Computed values

We ran r²SCAN on interstitial H in amorphous InGaZnO4 (cooled at 3 K/ps) (charge -1, with H bonded to Zn at 1.59 Å, Ga at 1.74 Å, and 2.36 Å from the nearest O) (remark: a learned potential made the glass; this method's wavenumbers just missed their lab check) and found that its highest H vibrational frequency in the harmonic approximation is 1902 cm-1 and its H Bader charge is -0.45 e. We ran B3LYP-D4/C-PCM on the Si-Sn bond-breaking step in wet etching of SiGeSn (modeled by the SiH₃-SnH₃ cluster) by liquid water (3 additional explicit water molecules, pure water, direct pathway without an adduct) (remark: this method missed its lab check) and found that its ΔG(lower → upper point) at T = 25 °C using the barrier-determining pair from ωB97M-V is 74.9 kJ mol⁻¹.